## amorphous Ga2O3 (a-Ga2O3), Ga atom (bonded to 4 O; 3.26 Å from the defect) at an O vacancy holding two H (charge +2; as one H on metal and a hydroxyl; the missing O was bonded to 3 Ga; nearest metals Ga at 1.8 Å, Ga at 1.8 Å, Ga at 2.3 Å, Ga at 2.9 Å and Ga at 3.3 Å)
r2SCAN results
remark: not checked against measurements; a learned potential made the glass; without the cell's charged background, about 0.2 eV higher per unit of positive charge; with the core hole its sign may differ
initial-state Ga 1s binding energy relative to the average for gallium in the defect-free film: 0.42 eV
initial-state chemical shift of the Ga 1s XPS binding energy from the same atom's defect-free value: -0.02 eV

## amorphous ternary oxide containing gallium and zinc in a mole ratio of 1 to 1, Ga atom (neighbours O at 1.81, 1.83 and 1.88 Å; H at 1.60 Å; nearest metal Zn at 2.89 Å; 1.53 Å from the defect) at an O vacancy holding two H (charge +2; as one H on metal and a hydroxyl; the missing O was bonded to 2 Ga and 1 Zn; nearest metals Ga at 1.5 Å, Zn at 2.4 Å, Ga at 2.5 Å, Zn at 3.1 Å and Zn at 3.3 Å)
r2SCAN results
remark: not checked against measurements; a learned potential made the glass; without the cell's charged background, about 0.2 eV higher per unit of positive charge; with the core hole its sign may differ
initial-state Ga 1s binding energy relative to the average for gallium in the defect-free film: 0.50 eV
initial-state chemical shift of the Ga 1s XPS binding energy from the same atom's defect-free value: 0.97 eV

## amorphous In-Ga-Zn oxide (In:Ga:Zn = 1:4:1), Ga atom (bonded to 4 O; 2.96 Å from the defect) at an O vacancy (charge +2; the missing O was bonded to 2 Ga and 1 Zn; nearest metals Ga at 1.6 Å, Ga at 2.4 Å, Zn at 2.7 Å, Ga at 3.0 Å and Ga at 3.5 Å)
r2SCAN results
remark: not checked against measurements; a learned potential made the glass; includes a lasting rearrangement of the glass; without the cell's charged background, about 0.2 eV higher per unit of positive charge; with the core hole its sign may differ
initial-state Ga 1s binding energy relative to the average for gallium in the defect-free film: 0.10 eV
initial-state chemical shift of the Ga 1s XPS binding energy from the same atom's defect-free value: 0.30 eV

## amorphous ternary oxide containing gallium and zinc in a mole ratio of 1 to 2, Ga atom (bonded to 4 O; 3.80 Å from the defect) (the higher in shift of 2 such) at an O vacancy with one H 3.9 Å away (charge -1; as H on metal; the missing O was bonded to 4 Zn; the metals nearest to the vacant site are Zn at 1.6 Å, Zn at 1.8 Å, Zn at 1.9 Å, Zn at 2.1 Å and Zn at 2.9 Å)
r2SCAN results
remark: not checked against measurements; a learned potential made the glass; it may ionize in a larger cell; metals trap two of the electrons, and in HSE06 such forms are almost never as stable as charge +1; without the cell's charged background, about 0.2 eV higher per unit of positive charge; with the core hole its sign may differ
initial-state Ga 1s binding energy relative to the average for gallium in the defect-free film: -0.75 eV
initial-state chemical shift of the Ga 1s XPS binding energy from the same atom's defect-free value: -0.33 eV

## amorphous In-Ga oxide (In:Ga = 1:2), Ga atom (bonded to 4 O; 3.71 Å from the defect) at an O vacancy (charge 0; the missing O was bonded to 2 In and 1 Ga; nearest metals Ga at 1.5 Å, In at 1.8 Å, In at 2.3 Å, Ga at 3.4 Å and Ga at 3.4 Å)
r2SCAN results
remark: not checked against measurements; a learned potential made the glass; with the core hole its sign may differ
initial-state Ga 1s binding energy relative to the average for gallium in the defect-free film: -0.10 eV
initial-state chemical shift of the Ga 1s XPS binding energy from the same atom's defect-free value: 0.09 eV

## amorphous ternary oxide containing indium and gallium in a mole ratio of 1 to 5, Ga atom (bonded to 4 O; 3.26 Å from the defect) at an O vacancy holding one H (charge -1; as H on metal; the missing O was bonded to 1 In and 2 Ga; nearest metals In at 1.8 Å, Ga at 2.0 Å, Ga at 2.2 Å, Ga at 3.3 Å and Ga at 3.5 Å)
r2SCAN results
remark: not checked against measurements; a learned potential made the glass; metals trap two of the electrons, and in HSE06 such forms are almost never as stable as charge +1; without the cell's charged background, about 0.2 eV higher per unit of positive charge; with the core hole its sign may differ
initial-state Ga 1s binding energy relative to the average for gallium in the defect-free film: 0.17 eV
initial-state chemical shift of the Ga 1s XPS binding energy from the same atom's defect-free value: 0.07 eV

## amorphous ternary oxide containing gallium and zinc in a mole ratio of 5 to 1, Ga atom (bonded to 5 O; 2.90 Å from the defect) at interstitial H (charge -1; as a hydroxyl; nearest metals Ga at 2.4 Å, Ga at 2.5 Å, Ga at 2.6 Å, Ga at 2.6 Å and Ga at 2.9 Å)
r2SCAN results
remark: not checked against measurements; a learned potential made the glass; metals trap two of the electrons; includes a lasting rearrangement of the glass; without the cell's charged background, about 0.2 eV higher per unit of positive charge; with the core hole its sign may differ
initial-state Ga 1s binding energy relative to the average for gallium in the defect-free film: 0.27 eV
initial-state chemical shift of the Ga 1s XPS binding energy from the same atom's defect-free value: 0.20 eV

## amorphous Ga-Zn oxide (Ga:Zn = 2:1), Ga atom (bonded to 4 O; 3.07 Å from the defect) at interstitial H (charge -1; as a hydroxyl; nearest metals Ga at 2.4 Å, Ga at 2.4 Å, Ga at 2.7 Å, Zn at 2.8 Å and Ga at 3.1 Å)
r2SCAN results
remark: not checked against measurements; a learned potential made the glass; metals trap two of the electrons; includes a lasting rearrangement of the glass; without the cell's charged background, about 0.2 eV higher per unit of positive charge; with the core hole its sign may differ
initial-state Ga 1s binding energy relative to the average for gallium in the defect-free film: 0.01 eV
initial-state chemical shift of the Ga 1s XPS binding energy from the same atom's defect-free value: 0.36 eV

## amorphous ternary oxide containing indium and gallium in a mole ratio of 1 to 1, Ga atom (bonded to 5 O; 3.14 Å from the defect) at an O vacancy (charge +2; the missing O was bonded to 3 In and 1 Ga; nearest metals In at 2.4 Å, In at 2.4 Å, Ga at 2.5 Å, In at 2.6 Å and Ga at 3.1 Å)
r2SCAN results
remark: not checked against measurements; a learned potential made the glass; includes a lasting rearrangement of the glass; without the cell's charged background, about 0.2 eV higher per unit of positive charge; with the core hole its sign may differ
initial-state Ga 1s binding energy relative to the average for gallium in the defect-free film: 0.10 eV
initial-state chemical shift of the Ga 1s XPS binding energy from the same atom's defect-free value: -0.05 eV

## a-InGaZnO (In:Ga:Zn = 1:2:1), Ga atom (neighbours O at 1.88, 1.88, 1.95, 2.02 and 2.08 Å; nearest metal Ga at 2.78 Å; 3.63 Å from the defect) at an O vacancy (charge +2; the missing O was bonded to 1 In and 3 Ga; nearest metals In at 2.0 Å, Ga at 2.3 Å, Ga at 2.3 Å, Ga at 2.6 Å and Ga at 3.4 Å)
r2SCAN results
remark: not checked against measurements; a learned potential made the glass; includes a lasting rearrangement of the glass; without the cell's charged background, about 0.2 eV higher per unit of positive charge; with the core hole its sign may differ
initial-state Ga 1s binding energy relative to the average for gallium in the defect-free film: 0.53 eV
initial-state chemical shift of the Ga 1s XPS binding energy from the same atom's defect-free value: 0.30 eV

## amorphous In-Ga-Zn oxide (In:Ga:Zn = 3:1:1), Ga atom (bonded to 4 O; 3.60 Å from the defect) at an O vacancy with one H 2.7 Å away (charge -1; as H on metal; the missing O was bonded to 2 In and 1 Ga; the metals nearest to the vacant site are In at 1.5 Å, Ga at 1.7 Å, In at 2.9 Å, Zn at 3.2 Å and In at 3.3 Å)
r2SCAN results
remark: not checked against measurements; a learned potential made the glass; metals trap two of the electrons, and in HSE06 such forms are almost never as stable as charge +1; includes a lasting rearrangement of the glass; without the cell's charged background, about 0.2 eV higher per unit of positive charge; with the core hole its sign may differ
initial-state Ga 1s binding energy relative to the average for gallium in the defect-free film: -0.06 eV
initial-state chemical shift of the Ga 1s XPS binding energy from the same atom's defect-free value: -0.03 eV

## a-InGaZnO (In:Ga:Zn = 2:3:1), Ga atom (bonded to 5 O; 3.95 Å from the defect) (the lower in shift of 2 such) at an O vacancy holding one H (charge +1; as H on metal; the missing O was bonded to 1 In, 1 Ga and 1 Zn; nearest metals In at 1.7 Å, Zn at 2.1 Å, Ga at 2.4 Å, In at 3.2 Å and In at 3.4 Å)
r2SCAN results
remark: not checked against measurements; a learned potential made the glass; includes a lasting rearrangement of the glass; without the cell's charged background, about 0.2 eV higher per unit of positive charge; with the core hole its sign may differ
initial-state Ga 1s binding energy relative to the average for gallium in the defect-free film: -0.07 eV
initial-state chemical shift of the Ga 1s XPS binding energy from the same atom's defect-free value: -0.09 eV

## amorphous InGaZnO4 of low density (5.24 g/cm³), Ga atom (bonded to 4 O; 3.41 Å from the defect) at interstitial H (charge +1; as a hydroxyl; nearest metals Zn at 2.5 Å, In at 2.7 Å, Zn at 3.0 Å, Zn at 3.1 Å and Ga at 3.4 Å)
r2SCAN results
remark: not checked against measurements; a learned potential made the glass; includes a lasting rearrangement of the glass; without the cell's charged background, about 0.2 eV higher per unit of positive charge; with the core hole its sign may differ
initial-state Ga 1s binding energy relative to the average for gallium in the defect-free film: -0.16 eV
initial-state chemical shift of the Ga 1s XPS binding energy from the same atom's defect-free value: -0.22 eV

## a-InGaZnO (In:Ga:Zn = 1:3:2), Ga atom (bonded to 4 O; 3.54 Å from the defect) at an O vacancy with one H 2.5 Å away (charge -1; as H on metal; the missing O was bonded to 2 In, 1 Ga and 1 Zn; the metals nearest to the vacant site are In at 1.8 Å, In at 1.9 Å, Ga at 2.3 Å, Zn at 2.5 Å and Zn at 3.7 Å)
r2SCAN results
remark: not checked against measurements; a learned potential made the glass; metals trap two of the electrons, and in HSE06 such forms are almost never as stable as charge +1; without the cell's charged background, about 0.2 eV higher per unit of positive charge; with the core hole its sign may differ
initial-state Ga 1s binding energy relative to the average for gallium in the defect-free film: -0.08 eV
initial-state chemical shift of the Ga 1s XPS binding energy from the same atom's defect-free value: -0.20 eV

## a-InGaZnO (In:Ga:Zn = 1:3:6), Ga atom (bonded to 5 O; to 4 O without the defect; 2.46 Å from the defect) at interstitial H (charge -1; as a hydroxyl; nearest metals Ga at 2.5 Å, Zn at 2.7 Å, Ga at 2.8 Å, Zn at 2.9 Å and In at 2.9 Å)
r2SCAN results
remark: not checked against measurements; a learned potential made the glass; metals trap two of the electrons, and in HSE06 such forms are almost never as stable as charge +1; includes a lasting rearrangement of the glass; without the cell's charged background, about 0.2 eV higher per unit of positive charge; with the core hole its sign may differ
initial-state Ga 1s binding energy relative to the average for gallium in the defect-free film: -0.30 eV
initial-state chemical shift of the Ga 1s XPS binding energy from the same atom's defect-free value: -0.33 eV